## elementary step MoN(PF₃)* → Mo(PF₃)* + N* over Mo/N-terminated β-Mo₂N(001)
harmonic transition-state theory on rev-vdW-DF2 results
remark: this method missed its lab check on barriers
log10 k_fwd (s⁻¹) at 200 °C: 4.3
log10 k_fwd (s⁻¹) at 300 °C: 5.8
log10 k_fwd (s⁻¹) at 400 °C: 6.8
base-10 logarithm of the per-site reverse rate constant in s⁻¹ at 300 °C and unit coverages: 7.8